Calculated properties

| Compound | Space group | Case | Method | Remark | Result |
|---|---|---|---|---|---|
| GaP (space group F-43m) doped with 7.7×10²⁰ cm⁻³ Cd occupying 3.12% of the Ga sublattice | - | neutral dopants on a regular lattice, r2SCAN cell of the dopant-free crystal, SOC off | r2SCAN meta-GGA | not checked against measurements | penetration of the Fermi level into the valence band 0.196 eV; Fermi level position below the conduction band minimum 1.981 eV |
| SiHBr2(ads) → SiHBr(ads) + Br(ads) on Si-terminated tetragonal WSi2(112) | - | - | harmonic transition-state theory on r2SCAN+rVV10//rev-vdW-DF2 | the same calculation in rev-vdW-DF2 missed its lab check on barriers; no saddle, as the path falls straight to the products | base-10 logarithm of the forward reaction rate constant in s⁻¹ at 200 °C 11.1; base-10 logarithm of the forward reaction rate constant in s⁻¹ at 300 °C 11.3; base-10 logarithm of the forward reaction rate constant in s⁻¹ at 400 °C 11.4 |
| monoclinic ZrO2 | P21/c | Ta on Zr's site next to interstitial H, charge -1, spin 1/2, about C1 symmetry, nucleus: Ta with 1 H at 1.81 Å and 7 O at 2.07 to 2.32 Å, part of the defect and with the most spin | PBEsol on HSE06 geometries | transition-metal guests' couplings missed their lab check; the orbital term is left out, and may be large; the isotropic part lacks core polarization | ¹⁸¹Ta anisotropic hyperfine parameter b (A∥ = a + 2b) -51.2 MHz |
| a free-standing (001) film of 6 cation layers cut from polar orthorhombic (Pca21) Hf0.5Zr0.5O2 | - | polar axis c, Hf and Zr in alternate planes, 1×2 cell, with 2 × (OH⁻ added on the positive face and H⁺ added on the negative face), doped with 1 Ta for Hf and 1 N for O per 53 Å² cell, dopants in the outermost cation layer at the polarization's negative face | one-shot HSE06 on r2SCAN+rVV10 orbitals and geometries | the same calculation in r2SCAN+rVV10 missed its lab check | energy of segregation from the centre of the film (negative if favourable) -1.064 eV per Ta |
| a-GeSe2 | - | one N2 molecule | transition-state theory on r2SCAN on r2SCAN+rVV10 geometries | not checked against measurements; a learned potential made the glass; uncertain by an order of magnitude or more; a real film may be far more permeable; in some cells the top is approximate, as no saddle converged | dilute-gas permeability at 25 °C (log10 of the value in mol/(m s Pa), median of 5 cells) -30.0; dilute-gas permeability at 200 °C (log10 of the value in mol/(m s Pa), median of 5 cells) -24.3; dilute-gas permeability at 400 °C (log10 of the value in mol/(m s Pa), median of 5 cells) -21.4 |
| substitutional indium (In_Hf) near the interface in an amorphous HfO2-on-In3GaZn2O8 stack, both layers amorphous | - | site 1.2 Å deep on the a-HfO2 side of interface 1, coordinated by 6 O, EF = E_VBM(a-In3GaZn2O8), μ_In from tetragonal In and μ_Hf from hcp Hf | HISS | one site in one model; a hybrid's energy for a metal is a doubtful reference; not checked against measurements | defect formation energy E_f for q = 0 8.43 eV; defect formation energy E_f for q = -1 8.68 eV |
| Te-site-doped 2H-MoTe2 (P63/mmc) with an atomic ratio Br/(Te + Br) of 1% (2.6×10²⁰ cm⁻³) | - | no SOC, bulk layered, periodic neutral dopants at the undoped r2SCAN+rVV10 lattice constants, m site | TASK on r2SCAN+rVV10 geometries | not checked against measurements; another form is close in energy, and other methods may prefer it | total magnetization per dopant atom 1 μB; on-site magnetic moment of bromine 0.01 μB; mag. moment on the atoms bonded to Br 1.50 μB |
| amorphous HfO2 with 6.7 OH groups/nm² | - | C atom (in a molecule with no bond to the surface; bonded to 3 H and C; one of 2 alike) of intact adsorbed 3-hexyne, areal coverage of 0.84 per square nanometer | PBEsol ΔSCF on r2SCAN+rVV10 geometries | its lab check passed, but had no case like this; one small patch, and a learned potential made the glass | EB(C 1s) (adsorbate-free surface E_vac = 0, calibrated to one experimental line) 289.41 eV |